DFT results

hcp Y(10-11) surface, 8.2-Å-thick slab; GGA-PBE; calculated band gap 0.00 eV [experimental value: bulk Y (α, P63/mmc): band gap = 0 eV (a metal, no gap)]
orthorhombic Mo2C(010) surface, 12.0-Å-thick slab; DFT-LDA; calculated band gap 0.00 eV [experimental value: bulk Mo2C (alpha-Mo2C, orthorhombic, Pbcn): band gap = 0 eV (a metal, no gap)]